We ran r²SCAN on OsSiZr [Pnma] and found that its minimum osmium–silicon bond distance d_min is 2.44 Å and its minimum zirconium–silicon bond distance d_min is 2.81 Å.
When Cr2Co3Zn [P4/mmm] is calculated with r²SCAN, the DOS at the Fermi level is 0.59 per eV per atom.
When AgFPoSr [P4/nmm] is calculated with r2SCAN shifted to the HSE06 gap+SOC, the ordinary index n_o at 589 nm (E ⊥ c) is 2.98 and the RI at 589 nm (along c) is 3.04.
We ran r²SCAN on HfMo₃ [Immm] and found that its mean Hf Bader volume is 13.7 Å^3 and its mean Mo Bader volume is 17.8 Å^3.
We ran r2SCAN+rVV10 on AsI₆MgRb [P312] and found that its VB1–VB2 splitting is 0.01 eV.
We ran r²SCAN on FeMn₄V₅ [P4/mmm] and found that its ΔE_f is -0.20 eV/atom.
When HInO₄Se [P1̄] is calculated with r²SCAN, the C44 is 17.4 GPa, the C55 is 24.8 GPa, the C66 is 28.3 GPa, the C14 is -3.1 GPa, the C15 is -3.7 GPa and the C16 is 1.4 GPa.
We ran r²SCAN on LiNOSi [Pca2₁] and found that its m_e*[001] is 0.48 m0, its m_e* along a is 0.52 m0 and its electron mass parallel to the b-axis is 0.55 m0.